According to DFT (PBEsol), the (010) surface of BiGaSe3 (space group P21/m) (15.6 Å film) (remark: doubtful: the cells may differ in a second way, such as a distortion that only some of them made, so their differences needn't come from the stated change) has an ionization potential of 5.24 eV. According to MACE-MPA-0 (machine-learned potential), Mn$_3$Cr$_7$FeSi$_5$ (space group R3m, no. 160) has a bulk modulus of 156 GPa. At the r2SCAN+D4 level, a Sb$_{\mathrm{Te}}$ center in Ca$_4$BiTe$_2$Br (space group I4/mmm, no. 139) (1 out of 10) (remark: doubtful) shows a net spin moment of the cell of 0.246 μB and a largest spin moment on one atom of 0.044 μB. At the HSE06 hybrid DFT level, Ti$_4$ZnGa$_{11}$ (space group P4mm, no. 99) shows an elastic constant C33 of 210.6 GPa, an elastic constant C44 of 65.30 GPa and a Poisson's ratio (Hill average) of 0.225. According to DFT-LDA, a Ga$_{\mathrm{Nb}}$ center (7-fold site) in Nb$_5$Se$_4$ (space group I4/m, no. 87) (1 out of 15) (remark: doubtful: it includes the strain energy of another functional's geometry) has a substitution energy of 1.77 eV. According to r2SCAN meta-GGA, an Ag$_{\mathrm{Na}}$ center in Na$_2$LiAu$_3$ (space group P6$_3$/mmc, no. 194) (1 out of 12) has a lattice constant a of 5.540 Å, a lattice constant c of 8.594 Å, a mean distance from the doped site to its 16 nearest neighbours of 3.195 Å and a change in volume per atom of -1.012 %. At the DFT (PBEsol) level, a Cu$_{\mathrm{Ni}}$ center in Ti$_2$NiAu (space group P4mm, no. 99) (1 out of 8) shows a substitution energy of 0.20 eV. At the SOGGA level, a neutral O interstitial in Rb4IrO4 (space group C2/m) (36-atom cell) (remark: doubtful: the moment doesn't fit the electron count, so bands are partly filled on this k-mesh) shows a net spin moment of the cell of 11.87 μB and a largest spin moment on one atom of 1.565 μB. According to r2SCAN meta-GGA, Mg$_3$CuAl$_3$Ge$_2$ (space group P-62m, no. 189) has a volume of 17.2 Å³/atom. At the rSCAN level, a sheet of Hf4TiSSe9 shows an ionization potential of 5.95 eV. According to rev-vdW-DF2, Y2AlFeI2 (space group Cm) has a density of 5.140 g/cm³, a mean distance to the nearest neighbour of 2.841 Å, a mean distance from Al to its 3 nearest neighbours of 2.366 Å and a mean distance from Fe to its 3 nearest neighbours of 2.366 Å. According to MACE-MPA-0 (machine-learned potential), Sc substituting for Ni in L12 Ni3Ge (space group Pm-3m) (1 in 24) has a substitution energy of -0.23 eV. At the HSE06 hybrid DFT level, the (11-20) surface of PtNi2Cu3 (space group P3m1) (6.5 Å film) shows a density of states within about 0.2 eV of the Fermi level of 0.271 states/eV per atom, a spin polarisation near the Fermi level of -12.90 % and a largest spin moment on one atom of 1.107 μB. According to r2SCAN+rVV10, the (110) surface of FeW3 (space group Fm-3m) (8.7 Å film) (remark: doubtful: it includes the strain energy of another functional's geometry) has a surface energy of 3.50 J/m2. According to r2SCAN meta-GGA, the (11-20) surface of Co3Ni (space group R-3m) (4.9 Å film) has a work function of 4.45 eV. According to DFT (PBEsol), TiPtO$_4$ (space group I4$_1$md, no. 109) has a hole mass (harmonic mean over directions) of 1.372 m_e. At the DFT (PBEsol) level, ordered Hf$_{0.5}$Zr$_{0.5}$Ir$_2$ (space group F-43m, no. 216) shows a bulk modulus of 275 GPa. At the r2SCAN meta-GGA level, As substituting for Te in Li8N2Te (space group I41md) (1 in 4) (remark: doubtful: the moment doesn't fit the electron count, so bands are partly filled on this k-mesh) shows a calculated widest gap near the Fermi level of 2.920 eV and a calculated gap between filled and empty levels of 0.000 eV. According to HSE06 hybrid DFT, Ca$_2$ZnO$_3$ (space group Cmc2$_1$, no. 36) has a calculated band gap of 4.09 eV. At the DFT (PBEsol) level, a HfMoGe(1 0 0) slab (space group Pnma, no. 62) (13.9 Å thick film) shows a calculated band gap of 0.00 eV. According to r2SCAN meta-GGA, Mg3Cd3S5Te (space group Cm) has a lattice constant a of 15.42 Å, a lattice constant b of 4.189 Å and a lattice constant c of 9.846 Å. According to r2SCAN meta-GGA, Sr substituting for K (12-fold site) in K8Na3Tl13 (space group R-3m) (1 in 8) has a substitution energy of -0.39 eV. According to r2SCAN meta-GGA, a Zr$_{\mathrm{La}}$ center (site 1 of 2) in Ca$_3$La$_3$Sn$_4$ (space group Amm2, no. 38) (1 out of 9) has a substitution energy of 1.64 eV. According to DFT-LDA, Ca$_2$Cu$_6$P$_5$ (space group I4/mmm, no. 139) has a density of states within about 0.4 eV of the Fermi level of 0.188 states/eV per atom. At the HSE06 hybrid DFT level, ordered Ga$_{0.4}$Al$_{0.6}$Sb (space group Cm, no. 8) shows a lattice constant a of 14.44 Å, a lattice constant b of 4.359 Å, a lattice constant c of 10.67 Å, a density of 4.714 g/cm³, a mean distance to the nearest neighbour of 2.663 Å and a β of the conventional cell of 119.5 °. According to PET-MAD-S 1.6 (machine-learned potential), LaPtAu$_3$ (space group Imm2, no. 44) (remark: doubtful: the cell and its end members may not have kept one structure) has an energy of mixing from LaAu4 and LaPt4 in the I4/mmm structure of 1.588 meV/atom. At the DFT (PBEsol) level, an ilmenite-type sodium manganese trichloride(10-11) slab (21.6 Å thick film) shows an ionization potential of 5.24 eV. According to r2SCAN meta-GGA, a neutral P vacancy in B6N5P (space group Pmm2) (48-atom cell) has a calculated widest gap near the Fermi level of 2.438 eV and a calculated gap between filled and empty levels of 0.000 eV. At the r2SCAN+rVV10 level, Nb$_9$Pd$_{26}$Ge (space group I4/mmm, no. 139) shows a density of states within about 0.4 eV of the Fermi level of 0.466 states/eV per atom. According to r2SCAN meta-GGA, a MgSc$_2$Ni(1 1 0) slab (space group P4/mmm, no. 123) (4.5 Å thick film) has a surface energy of 1.16 J/m2. According to DFT (PBEsol), Ti$_2$CoCu (space group P4mm, no. 99) has a magnetic moment of 0.15 μB/atom. At the DFT (PBEsol) level, a hexagonal Laves phase ZrV$_2$(10-10) slab (4.5 Å thick film) shows a density of states within about 0.2 eV of the Fermi level of 1.376 states/eV per atom.